Computed values

| Compound | Symmetry | Method | VB1–VB2 splitting [eV] |
|---|---|---|---|
| LiRhS2 | P-3m1 | r2SCAN | 0.52 |
| LiCl2 | P-1 | r²SCAN+rVV10 | 0.04 |
| BaLa2Se4 | Pnma | r²SCAN+rVV10 | 0.00 |
| O4RhTa | I41md, no. 109 | r2SCAN | 0.45 |
| Cs3O6PaZn2 | P-3m1, no. 164 | r2SCAN | 0.38 |
| F5NaORb2Sn | I4mm, no. 107 | r2SCAN | 0.00 |
| B2MgO4 | C2/c, no. 15 | r2SCAN | 0.17 |
| BaCaO6SrW | F-43m, no. 216 | r2SCAN | 0.00 |
| In2O4Sr | Pnma, no. 62 | r2SCAN | 0.00 |
| Ag2AuGaF6 | C2/m | r2SCAN | 0.09 |
| C12H12Br2CdN4O6 | Fdd2, no. 43 | r²SCAN+rVV10 | 0.00 |
| ordered Sr0.2Ca0.8S | C2/m, no. 12 | r2SCAN | 0.00 |
| CsNpF8 | P4/nmm | r2SCAN | 0.00 |
| C6H12FeN8O8 | P-1, no. 2 | r²SCAN+rVV10 | 0.18 |
| RbS3SiTl | C2/m, no. 12 | r²SCAN+rVV10 | 0.19 |
| Cl6K2LiTl3 | C2/m, no. 12 | r²SCAN+rVV10 | 0.08 |
| BiRuSe | P21/c | r2SCAN | 0.01 |
| Cd2NbO6Sc | P21/c, no. 14 | r2SCAN | 0.00 |
| K2Zn(NH2)4 | P-1 | r2SCAN | 0.05 |
| CsCu2Sc3Te6 | C2/m, no. 12 | r²SCAN+rVV10 | 0.41 |
| S3Sc2 | P-3m1, no. 164 | r²SCAN+rVV10 | 0.15 |
| AgOPrSe | P4/nmm, no. 129 | r2SCAN | 0.00 |
| Ga11NO15 | P1, no. 1 | r2SCAN | 0.03 |
| AgBe2F6Na | C2/c, no. 15 | r2SCAN | 0.00 |